Calculated properties

Calculations on Mg2 O6 Sc1 V1 in R3 with WC yield a calculated band gap of 2.4 eV.